Calculated properties

compound, symmetry, case, method, remark, result
orthorhombic GeSi5, Pmma, -, GFN1-xTB (tight binding), -, hole effective mass (harmonic mean over directions) 0.273 m_0
Ta2O5, Pmmn, -0.5% biaxial strain in the (010) plane, PBE, -, hole effective mass (harmonic mean over directions) 2.232 m_0; strain energy 0.794 meV per atom; average of the two in-plane principal stresses (tension taken as positive) -1.655 GPa
γ-tin(II) fluoride, P41212, [001] axis strained uniaxially by +4.5%, PBEsol, -, hole effective mass (harmonic mean over directions) 1.711 m_0; strain energy 2.179 meV per atom; uniaxial stress (tension positive) 1.126 GPa
tetragonal yttrium tantalate, I-4m2, -, PBE, -, hole effective mass (harmonic mean over directions) 2.916 m_0
InGa3Al2P6, P3m1, -, TPSS, -, hole effective mass (harmonic mean over directions) 0.355 m_0
Sb4S3Se3, P21/m, +1% biaxial strain in the (001) plane, PBE+D3(BJ), -, hole effective mass (harmonic mean over directions) 0.530 m_0; strain energy 1.255 meV per atom; average of the two in-plane principal stresses (tension taken as positive) 0.820 GPa
orthorhombic SnHf2GeO8, Cmmm, +0.5% equibiaxial strain in (001), PBE, -, hole effective mass (harmonic mean over directions) 1.769 m_0
orthorhombic Cd3SeTe2, Imm2, +2.25% equibiaxial strain in (001), PBEsol, -, hole effective mass (harmonic mean over directions) 0.114 m_0; strain energy 3.726 meV per atom; average of the two in-plane principal stresses (tension taken as positive) 0.862 GPa
trigonal Ga4Se3S, P3m1, [1-100] axis strained uniaxially by +1%, PBEsol+D3(BJ), -, hole effective mass (harmonic mean over directions) 0.218 m_0
monoclinic AlInCu2O4, P2/m, -0.8% equibiaxial strain in (001), PBEsol+U, doubtful, hole effective mass (harmonic mean over directions) 1.293 m_0
Zn2STe, P-4m2, -0.75% biaxial strain in the (110) plane, GLLB-SC, -, hole effective mass (harmonic mean over directions) 0.271 m_0
WMo3S8, Imm2, +1.6% biaxial strain in the (010) plane, vdW-DF-cx, -, hole effective mass (harmonic mean over directions) 0.610 m_0